First-principles data

Crystal	Symmetry	Theory	Result
titanium tin sulfide Ti<sub>2</sub>SnS<sub>6</sub>	P-31m	rev-vdW-DF2	crystal density 3.67 g/cm^3; formation energy ΔE<sub>cp</sub> relative to the most competing phases 75 meV per atom
Ti<sub>2</sub>GeO<sub>5</sub>	Imma	r2SCAN+U+rVV10	crystal density 4.35 g/cm^3; formation energy ΔE<sub>cp</sub> relative to the most competing phases 45 meV per atom; DOS at E<sub>F</sub> 0.02 per eV per atom
ZrNb2N2	P63/mmc	PBEsol	crystal density 7.96 g/cm^3; formation energy ΔE<sub>cp</sub> relative to the most competing phases 129 meV per atom; DOS at E<sub>F</sub> 0.34 per eV per atom
Mn<sub>2</sub>La<sub>3</sub>PN<sub>4</sub>	P4/mmm	r²SCAN	crystal density 6.47 g/cm^3; crystal binding energy relative to isolated atoms 5.34 eV atom⁻¹; DOS at E<sub>F</sub> 0.10 per eV per atom